[r²SCAN] SrTiAs2O6 (space group R-3): formation energy = -2.2 eV per atom